r²SCAN+D3(BJ) gives MoVS₂Se₂ (space group #187) an enthalpy of formation of -0.9 eV per atom.
PBEsol gives Li3AgLu4Se8 (space group P-3m1) an enthalpy of formation of -1.5 eV per atom.
r2SCAN predicts that Cu₂ScAlSe₄ (space group #121) has an enthalpy of formation of -0.9 eV per atom.
PBEsol predicts that Mn2OsSi (space group F-43m) has an enthalpy of formation of -0.3 eV per atom.